## beta-Si3N4 (P63/m), Hg on Si's site, charge +1, spin 3/2, about C1 symmetry, nucleus: Si with 4 N at 1.71 to 1.75 Å, 4.2 Å from the atom with the most spin, mean of 2 alike
HSE06 results
remark: the ground state is unsure; the isotropic part lacks core polarization
isotropic ²⁹Si hyperfine coupling a: 8.76 MHz
axial ²⁹Si hyperfine coupling b (A∥ = a + 2b): 0.15 MHz

## 4H-carborundum, Os at the Si position (OsSi), 4H polytype, charge +1, spin 1/2, on the quasi-cubic site of Si, about Cs symmetry, nucleus: Si with 4 C at 1.87 to 1.91 Å, 3.09 Å from the atom with the most spin, mean of 2 alike
DD-PBE0 on HSE06 geometries results
remark: the isotropic part lacks core polarization
isotropic ²⁹Si hyperfine coupling a: -34.9 MHz
axial ²⁹Si hyperfine coupling b (A∥ = a + 2b): -3.99 MHz

## zinc-blende SiGe (F-43m), Pt on Si's site, an ordered alloy, charge +1, spin 1/2, about C3v symmetry, nucleus: Si with 4 Ge at 2.40 Å, 7.92 Å from the atom with the most spin, mean of 3 alike
PBEsol on HSE06 geometries results
remark: sensitive to the k-mesh; rough, as it's sensitive to the k-mesh; the isotropic part lacks core polarization
isotropic ²⁹Si hyperfine coupling a: -3.77 MHz
axial ²⁹Si hyperfine coupling b (A∥ = a + 2b): -1.34 MHz

## alpha-quartz silicon(IV) oxide (P3$_{2}$21), Mg–Sn complex (MgSi–SnSi), charge -1, spin 1/2, about C1 symmetry, nucleus: Si with 4 O at 1.60 to 1.63 Å, 3.37 Å from the atom with the most spin
HSE06 results
remark: HSE06, which gave the structure, may spread the hole too far; the isotropic part lacks core polarization
isotropic ²⁹Si hyperfine coupling a: 13.2 MHz
axial ²⁹Si hyperfine coupling b (A∥ = a + 2b): -1.78 MHz